[LDA] NbMo2ReS8 (Pmm2): average DOS within approximately ±0.4 eV of the Fermi level = 0.392 states/eV per atom
[r²SCAN] Ta2Pd9Ga (P4/mmm), neutral Pd vacancy (V(Pd)) (site 4 of 4), 24-atom cell, from the pure elements: formation energy E_f = 1.84 eV
[HSE06] Hf2TiMoN2 (Amm2), (010) face, 3.7 Å film: average DOS within approximately ±0.2 eV of the Fermi level = 0.565 states/eV per atom
[optB88-vdW] Ca2PF (Pmmn), (010) surface, 10.6 Å film: surface energy γ = 1.05 J/m2